We ran r²SCAN on Hf2ZrTiN in P4/mmm and found that its field gradient Vzz (N) is -1.08 ×10²¹ V/m², its field gradient's asymmetry (N) is 0.00, its quadrupole coupling size (N) is 0.534 MHz and its highest NQR line (N) is 0.401 MHz.